TiV2Ir (space group Ama2, orthorhombic), (110) facet, slab thickness = 5.9 Å; vdW-DF-C09 (remark: doubtful: it includes the strain energy of another functional's geometry); surface energy γ 3.49 J/m^2